| crystal | case | theory | remark | result |
|---|---|---|---|---|
| bare β-Si3N4 (0001) surface | surface N atom (bonded to H and 2 Si; 0.3 Å below the adsorbate-free surface's top heavy atom) beside reacted H2O (split into OH (on Si) and H (on N)), areal coverage of 0.67 per square nanometer | PBEsol ΔSCF on r²SCAN+rVV10 geometries | its lab check passed, but had no case like this; the surface is metastable, as it has a lower form; other products may be lower | N 1s core-level binding energy (CLBE, from the surface's pre-adsorption vacuum level, aligned to one measured peak) 403.51 eV; N 1s CLS relative to the substrate component 0.70 eV |
| amorphous SiO2 after drying, with 1.4 free OH/nm² and exposed, strained Si centers | N atom (bonded to 2 C, and to Si of the surface) of intact adsorbed 1,2,4-triazole, areal coverage of 0.69 per square nanometer | r²SCAN ΔSCF on r²SCAN+rVV10 geometries | its lab check passed, but had no case like this; one small patch, and a learned potential made the glass; the surface is metastable, as it has a lower form | N 1s core-level binding energy (CLBE, from the surface's pre-adsorption vacuum level, aligned to one measured peak) 407.36 eV |